Calculated properties

compound	symmetry	case	functional	remark	result
the reaction CCHCHCHCCHCH2CO* + O* → CCHCHCHCCCH2CO* + OH* on Rh(211)	-	-	harmonic transition-state theory on RPBE//rev-vdW-DF2	-	log10 of the forward rate constant in s⁻¹ (200 °C, per site at unit coverages) -0.8; log10 of the forward rate constant in s⁻¹ (300 °C, per site at unit coverages) 1.8; log10 of the forward rate constant in s⁻¹ (400 °C, per site at unit coverages) 3.6; log10 of the backward rate constant in s⁻¹ (300 °C, per site at unit coverages) -0.2
GaN:Te (P63mc, [Te] = 1.2×10²¹ cm⁻³, 2.78% of N sites)	-	periodic dopants in the neutral charge state, lattice vectors of the r2SCAN-relaxed undoped host, spin-orbit effects omitted	TASK on r2SCAN geometries	not checked against measurements	dopant scattering potential for electrons (rms matrix element times cell volume, between states 0.61 Å⁻¹ apart and 1.21 eV from the band edge) 120 eV Å³
beta-gallium oxide	C2/m, monoclinic	vacancy-nitrogen pair (V_Ga–N_O), charge +3, spin 1/2, on the Ga site with 4 O at a mean 1.84 Å and the O site with 3 Ga at a mean 1.91 Å, about Cs symmetry, nucleus: O with 3 Ga at 1.86 to 1.92 Å, 3.89 Å from the atom with the most spin	r2SCAN on HSE06 geometries	in a test radical the isotropic part was over 25% off the all-electron value	isotropic ¹⁷O hyperfine coupling a -10.1 MHz; axial ¹⁷O hyperfine coupling b (A∥ = a + 2b) -1.70 MHz
the reaction MoOBr3* → MoOBr2* + Br* on Mo(110) precovered with 8.9 C per nm²	-	1.12 nm² cell	rev-vdW-DF2	this method puts whole depositions too far uphill; the surface itself rearranges; an adsorbed state may be short-lived; the layer rearranges into a higher form than its reference, and a lower one may exist; the layer rearranges into a lower form than its reference; the layer has a lower arrangement that the search missed; may include a further rebuilding of the surface	reaction energy (each species adsorbed separately) -1.14 eV
vacuum-separated Hf0.5Zr0.5O2 (010) slab containing 6 cation layers and constructed from the monoclinic structure (space group P21/c)	-	alternating planes of hafnium and zirconium, uptake of 2 HCl per 27 Å² cell on each face	PBEsol on r2SCAN+rVV10 geometries	not checked against measurements	surface energy (mean of both faces, relative to the crystal and free HCl at 0 K) -0.18 J/m2; energy relative to the bulk monoclinic (P21/c) phase and free HCl at 0 K -48.9 meV per cation; energy change from the bare film (per HCl taken up, negative if favorable) -1.304 eV
an extra K atom in amorphous Nb2O5	-	charge +1, Fermi level at mid-gap, mean over cells' lowest sites	HSE06 on r2SCAN geometries	not checked against measurements; a learned potential made the glass	solution energy (against a free K atom) -4.49 eV
Si0.75Ge0.25(001)/SiO2 heterostructure with the Si0.75Ge0.25 epitaxially strained to Si	-	Ge atom (bonded to 3 Si at 2.37 to 2.42 Å and 1 Ge at 2.38 Å; 3.9 Å from the defect's centre; 4.9 Å into the Si0.75Ge0.25 from the interface) at a Si vacancy (charge -2; 4.8 Å into the Si0.75Ge0.25 from the interface) in a stack	HSE06 ΔSCF	atoms' shifts narrowly missed their lab check; one small model of the interface; the alloy is an ordered stand-in	core-level Ge 2p binding-energy shift (relative to the same atom without the defect) -1.00 eV
perovskite SrTiO3 with 1 Bi for Sr and 1 Na for Sr in 4 formula units	-	lowest arrangement found, stress-free, space group Pm	r2SCAN+rVV10	not checked against measurements	mean bond length of Ti 1.927 Å; shortest bond of Ti 1.796 Å; effective coordination number of Ti 5.3; largest displacement of Ti from its ideal site 0.23 Å; largest displacement of O from its ideal site 0.26 Å
c-indium oxide	-	arsenic on the oxygen site (As_O), 1E20 defects/cm3 of charge +1, As relaxes away from the ideal site, phonon scattering by carriers not included	HSE06 (partly with r2SCAN force constants) + T-matrix and Boltzmann transport	the same calculation in r2SCAN missed its lab check on dopants that give free carriers; the defect's scattering is probably a little low	mean phonon-defect scattering rate from the force-constant change alone (0.5 THz) 0.12 ns⁻¹; mean phonon-defect scattering rate from the force-constant change alone (1 THz) 2.1 ns⁻¹; mean phonon-defect scattering rate from the force-constant change alone (1.5 THz) 14 ns⁻¹; mean phonon-defect scattering rate from the force-constant change alone (2 THz) 61 ns⁻¹; mean phonon-defect scattering rate from the force-constant change alone (3 THz) 110 ns⁻¹; mean phonon-defect scattering rate from the force-constant change alone (4 THz) 99 ns⁻¹
perovskite cell of 4 SrTiO3 units with 1 of its titanium atoms replaced by hafnium	-	coherent epitaxial (110) film on SrRuO3, P1 symmetry, pseudocubic a ≤ b, single-domain state at 0 K and constant strain	r2SCAN+rVV10 with PBEsol's Born charges and ε∞	this method missed its lab check; a very soft mode makes the permittivity uncertain normal to the film; for one orientation of the dopants; the cell is polar, so this may be a frozen ferroelectric's response; omits the quantum motion that keeps real SrTiO3 non-polar	lowest principal static permittivity 85.6; middle principal static permittivity 96.3; highest principal static permittivity 168
bare C54-TiSi2(001)	-	reaction [C4H7O]* + Hf(NMe2)4 → NMe2* + [C4H7O]Hf(NMe2)3* (Hf(NMe2)4 = tetrakis(dimethylamido)hafnium) at a full inhibitor layer of butanal (bound by butanal → C4H7O* + H*; 3.8 per nm²), 1.57 nm² cell, gas at 10 Pa	transition-state theory on rev-vdW-DF2//r2SCAN+rVV10	not checked against measurements; from a constrained structure, not a true saddle; other bonds change too; the product can fall back, so it assumes a further step that takes 1 s; the slab has a lower form; with estimated vibrations	log10 of the net rate per site in s⁻¹, ignoring competing reactions (150 °C) -22.1; log10 of the net rate per site in s⁻¹, ignoring competing reactions (250 °C) -21.5; log10 of the net rate per site in s⁻¹, ignoring competing reactions (350 °C) -21.1
amorphous InGaZnO_x (In/Ga/Zn molar ratio 1/1/2)	-	Zn atom (neighbours O at 1.93, 1.94, 1.94 and 2.33 Å; nearest metal Ga at 2.82 Å; 2.37 Å from the defect) at an O vacancy (charge +2; the missing O was bonded to 2 Ga and 1 Zn; nearest metals Ga at 2.1 Å, Zn at 2.4 Å, Zn at 3.1 Å, Ga at 3.2 Å and Zn at 3.5 Å)	r2SCAN meta-GGA	such values missed their lab check; a learned potential made the glass	quadrupole coupling C_Q of ⁶⁷Zn 38.4 MHz; field-gradient asymmetry η 0.21
low-cristobalite SiO2(101) carrying 4.9 single (non-geminal) silanols per nm²	-	reaction OH* + BuSH → SBu* + H2O (BuSH = butanethiol), 1.63 nm² surface unit cell	rev-vdW-DF2//r2SCAN+rVV10	r2SCAN+rVV10 missed its lab check on barriers	activation barrier (from the adsorbed state) 1.48 eV; transition-state energy (relative to the separated reactants) 0.83 eV
tetragonal (P42/nmc) ZrO2 with Ti on 3.12% of the cation sites	-	stress-free, one quasi-random Zr31TiO64 cell	r2SCAN+rVV10	-	density 6.041 g/cm³; effective polar phonon frequency 213 cm-1
hydroxylated monoclinic HfO2(-111), with 2.3 terminal OH and 2.3 bridging OH per nm²	-	Ta atom (in C10H31N5Ta; bonded to 5 N, and to O of the surface) of reacted Ta(NMe2)5 (turned into C10H31N5Ta (with H from the slab, on Hf and O)), coverage 0.76 per nm²	PBEsol ΔSCF on r2SCAN+rVV10 geometries	its lab check passed, but had no case like this; its calibration, in a metal, may not carry over; other products may be lower; less sure for a transition metal in a compound	core-level Ta 4f7/2 binding energy (from the vacuum level of the adsorbate-free surface, calibrated to one measured line) 28.99 eV
single N-for-O substitution in amorphous-phase InGaZnO4	-	at an O site originally bonded to Ga at 1.93 Å, Zn at 1.95 Å, Ga at 1.97 Å	DD-PBE0	a learned potential made the glass; not checked against measurements, and a related check on crystals missed; a single hole may be bound too weakly; one site in one model; includes a lasting rearrangement of the glass	effective correlation energy U 0.67 eV